{"compound": "AuBr", "space_group": "P42/ncm", "method": "r²SCAN+SOC", "S_undoped(900 K) with DOS scattering [uV/K]": -492}
{"compound": "SrCa2PN", "space_group": "P4/mmm", "method": "r²SCAN+SOC", "remark": "The undoped crystal's own electrons and holes change the coefficient by 10 μV/K or more up to 10¹⁸ per cm³ at 900 K, and the second set's often at heavier doping and lower temperature too. Those values hang on the gap, and on giving electrons and holes the same relaxation time. r2SCAN usually makes a gap too narrow. HSE06 gives these bands a gap of 1.17 eV", "S_undoped(600 K) with DOS scattering [uV/K]": -147, "S_undoped(900 K) with DOS scattering [uV/K]": -151}
{"compound": "antiperovskite Sc₃InC", "method": "HSE06+SOC", "S_undoped(300 K) with DOS scattering [uV/K]": 27, "S_undoped(600 K) with DOS scattering [uV/K]": 28, "S_undoped(900 K) with DOS scattering [uV/K]": 22}
{"compound": "CdZn₄Se₅", "space_group": "I4̄m2", "method": "r²SCAN+SOC", "S_undoped(900 K) with DOS scattering [uV/K]": -821}